Simulation summary

We ran r2SCAN meta-GGA on SnHf3O8 (Amm2) and found that its theoretical minimum vertical band gap is 3.902 eV. We ran GW (G0W0 from PBE) on HZO (P-4m2) and found that its theoretical minimum vertical band gap is 5.909 eV.